First-principles data

## Ni5Ga2Sb [I4/mmm], (100) surface, 9.3 Å film
rev-vdW-DF2 results
remark: doubtful: the average over energy may be far from the value at the Fermi level itself, and can even change the other way
density of states within about 0.2 eV of the Fermi level: 0.627 states/eV per atom

## Y₂Cu₂O₅(100) surface [C2/m], 22.9-Å-thick slab
r²SCAN results
density of states within about 0.2 eV of the Fermi level: 0.288 states/eV per atom

## PrTiGe(100) surface [P4/nmm], 4.0-Å-thick slab
PBEsol+SOC results
remark: doubtful
density of states within about 0.2 eV of the Fermi level: 3.222 states/eV per atom

## ScZrZn₂ [Fm3̄m]
OFR2 results
density of states within about 0.2 eV of the Fermi level: 0.884 states/eV per atom
mean Fermi velocity: 2.558 10⁵ m/s

## ordered Mg₀.₆Zn₀.₄(100) surface [Immm], 6.6-Å-thick slab
r2SCAN+D3(BJ) results
remark: doubtful
density of states within about 0.2 eV of the Fermi level: 0.423 states/eV per atom

## LaRh₂NiGa₄ [R3̄m]
GGA-PBEsol results
density of states within about 0.2 eV of the Fermi level: 0.474 states/eV per atom
shear modulus (Hill average): 47.03 GPa
Young's modulus (Hill average): 124.8 GPa
elastic constant C11: 220.0 GPa
elastic constant C12: 108.9 GPa
elastic constant C13: 74.57 GPa

## Pd₂AgCu₃(101) surface [P4/mmm], 5.7-Å-thick slab
HSE results
density of states within about 0.2 eV of the Fermi level: 0.203 states/eV per atom

## Ti₂PdSi₂(100) surface [P4/mbm], 12.4-Å-thick slab
MS-B86bl results
density of states within about 0.2 eV of the Fermi level: 0.658 states/eV per atom

## CsCl-type VRu(110) surface, 8.4-Å-thick slab
SOGGA results
density of states within about 0.2 eV of the Fermi level: 1.059 states/eV per atom

## AuO(001) surface [C2/c], 10.2-Å-thick slab
HSE results
density of states within about 0.2 eV of the Fermi level: 0.561 states/eV per atom

## Ti₄MoC₄(001) surface [I4/m], 6.5-Å-thick slab
HSEsol+SOC results
density of states within about 0.2 eV of the Fermi level: 0.320 states/eV per atom

## TaAu₅, (101̄0)-cut slab, film thickness ca. 13 Å, Miller–Bravais indices {11-20} in the hexagonal parent, Cu substitution at the outermost Au positions
HSE results
density of states within about 0.2 eV of the Fermi level: 0.497 states/eV per atom

## BaRh₂GaAs(100) surface [I4mm], 8.4-Å-thick slab
BLYP results
density of states within about 0.2 eV of the Fermi level: 0.573 states/eV per atom

## Hf₆In₂N(0001) surface [P3̄m1], 5.1-Å-thick slab
vdW-DF3-opt2 results
density of states within about 0.2 eV of the Fermi level: 1.056 states/eV per atom

## Ti₂GaC MAX phase [P6₃/mmc]
r2SCAN+SOC results
density of states within about 0.2 eV of the Fermi level: 0.331 states/eV per atom

## Rh₄NiZn(010) surface [C2/m], 15.7-Å-thick slab
r2SCAN+rVV10 results
density of states within about 0.2 eV of the Fermi level: 1.483 states/eV per atom